Calculated properties

- an isolated pair of neutral Kr and Re atoms, lowest electronic state found, classical scattering by the repulsive part of the potential, Re striking Kr at rest, by laboratory energy: scalar-relativistic r2SCAN (remark: not checked against measurements) Sn at 322 eV 696 eV Å², Sn at 967 eV 1340 eV Å², Sn at 3222 eV 2500 eV Å², Sn at 9666 eV 4160 eV Å²
- La2Si2O7 with an amorphous structure, reaction Si-O + H2O → Si-OH + H-O of one molecule with one Si-O bond, one scissile bond (1.61 Å, chosen for a low TS), attacked Si center bound to 4 O, leaving-group O to 1 Si and 2 La at 115° and 144° to the scissile bond: r2SCAN on r2SCAN+rVV10 geometries (remark: barely checked against measurements; a learned potential made the glass; other bonds change too; probably about 0.2 eV too low, to judge by coupled cluster on molecules; the search is unsure in glasses with a metal; the highest of 2 saddles; the attacked bond doesn't fully break) TS energy (relative to the isolated molecule and bare glass) 0.30 eV
- cubic Rh in Fm-3m, sulfur interstitial, in equilibrium with H2S and H2 at 1 bar each, compound phases excluded: r2SCAN+rVV10 on rescaled r2SCAN geometries (remark: not checked against measurements) log₁₀ ceq (dissolved S atoms per host atom, T = 100 °C) -30.5, log₁₀ ceq (dissolved S atoms per host atom, T = 400 °C) -18.3, log₁₀ ceq (dissolved S atoms per host atom, T = 800 °C) -12.5
- Hf(OiPr)4 adsorbed on 4H-SiC(0001), with one OH on each top Si atom, intact molecule, surface coverage 0.56 nm^-2: r2SCAN+rVV10 (remark: an idealized termination) net charge of the adsorbed species by Bader partitioning 0.10 e, adsorbate-induced shift of the vacuum level -0.18 eV
- bcc W(110) roughened by a two-layer-high mound of about one monolayer of its own atoms, surface cell area 114 Å²: PBEsol + SOC + Boltzmann transport (remark: the same calculation in r2SCAN missed its lab check) drift-momentum loss fraction 1 − p on electron scattering (specular = 0) 0.719, surface-scattering contribution to the resistivity–thickness product per surface, thick-film limit, averaged over current directions 11.33 μΩ cm nm, thickness-normalised excess resistivity Δρ·d for one surface of a thick film, current in the [001] direction 13.37 μΩ cm nm, thickness-normalised excess resistivity Δρ·d for one surface of a thick film, current in the [1-10] direction 9.29 μΩ cm nm
- 1T-PdTe2, r2SCAN-relaxed structure: r2SCAN (remark: without dispersion, so weakly bound layers or chains may lie too far apart) G/A (ballistic) across (0001) 0.521 ×10¹⁵ S/m², G/A (ballistic) across (10-10) 0.554 ×10¹⁵ S/m², G/A (ballistic) across (11-20) 0.558 ×10¹⁵ S/m², G/A (ballistic) across (10-11) 0.540 ×10¹⁵ S/m²
- wurtzite AlN doped with 16.7% Y on the cation sites, (0001) film, εxx = εyy = -3%, single SQS cell (Al40Y8N48): r2SCAN+rVV10 effective coordination number of Al 4.0, mean bond length at Al sites 1.882 Å, effective coordination number of Y 4.0, mean bond length at Y sites 2.181 Å, effective coordination number of N 3.6, mean bond length at N sites 1.898 Å
- initially bare InP(110), after adsorbing 8.2 HCl per nm², 1.47 nm² cell: r2SCAN+rVV10 (remark: a rebuilt layer, which a real surface needn't reach; from a provisional projection) mean ICOHP of the intact P–In back bonds before modification, for surface P bonded to 1 H of the added atoms -4.66 eV, final-state average ICOHP of the unbroken back bonds to In of surface P atoms having 1 added H neighbours -4.39 eV
- amorphous In-Ga oxide (In:Ga = 3:1), In atom (with a share of the trapped electrons; neighbours O at 2.10, 2.24, 2.28, 2.31 and 2.35 Å; nearest metal Ga at 2.83 Å; 1.9 Å from the defect) at an O vacancy (charge 0; the missing O was bonded to 2 In and 2 Ga; nearest metals Ga at 1.8 Å, In at 1.9 Å, Ga at 2.2 Å, In at 2.7 Å and Ga at 3.3 Å): HSE06 ΔSCF on r2SCAN geometries (remark: not checked against measurements; a learned potential made the glass; it may ionize in a larger cell) ΔEB(In 3d) with respect to the pristine-film In average -0.51 eV
- hydroxyl-terminated α-Al2O3(0001), 15.3 bridging OH per nm², reaction O-H* + SiH2I2 → O-SiH2I* + HI (first ligand exchange), 1.37 nm² surface cell: HSE06-D3(BJ)//r2SCAN+rVV10 (remark: r2SCAN+rVV10 missed its lab check on barriers; the saddle covers only part of the step) activation energy from an intermediate 0.27 eV, transition state energy with respect to the isolated reactants -0.61 eV, energetic span δE, max(Ej − Ei) with state j after state i, desorption included 0.93 eV
- gas-phase reaction Al(CH3)2Cl → Al(CH2)Cl + CH4: ωB97M-V//PBE0-D3(BJ) (remark: not checked against measurements) molar enthalpy of reaction at 298 K 296.4 kJ/mol
- a free-standing (110) film of 8 cation layers cut from monoclinic (P21/c) Hf0.5Zr0.5O2, Hf and Zr in alternate planes, with 3 H2O taken up on each face per 38 Å² cell: r2SCAN+rVV10 (remark: not checked against measurements; sensitive to the arrangement of H; the k-mesh can miss a band edge) EEA from the bulk CB edge on the high-vacuum-level side of the film 1.90 eV, bulk-based EA of the surface with the lower E_vac 1.79 eV